Calculated properties

compound; system; theory; remark; (0/-1) acceptor level above the valence band [eV]; (0/-1) acceptor level below the conduction band [eV]
rutile TiO₂; Cu_Ti defect, spin-polarized, total moment 3 μB at charge state 0 and 2 μB at charge state -1; HSE06; "the same atoms are lower as another defect; depends on the cell's size; the host itself traps this carrier about as well"; 0.41; 3.01